* aluminum on the indium site near the interface of a-HfO$_{2}$ on a-In$_{3}$GaZn$_{2}$O$_{8}$, in the amorphous In$_{3}$GaZn$_{2}$O$_{8}$, 1.5 Å away from interface 1: DFT-r2SCAN (remark: one site in one model; a metastable level in HSE06; the glass itself may hold the carrier; includes a wider rearrangement of the stack; the same calculation in HSE06 missed its lab check) Fermi level above the amorphous In$_{3}$GaZn$_{2}$O$_{8}$ VBM at which charge states +2 and +1 have equal formation energy 0.07 eV
* an O vacancy with added S near the interface of amorphous Al2O3 on amorphous In3GaZn2O8, 0.4 Å into the amorphous In3GaZn2O8 from interface 1: HISS (remark: one site in one model; the glass itself may hold the carrier; includes a wider rearrangement of the stack; the same calculation in HSE06 missed its lab check) Fermi level above the amorphous In$_{3}$GaZn$_{2}$O$_{8}$ VBM at which charge states +2 and 0 have equal formation energy 2.56 eV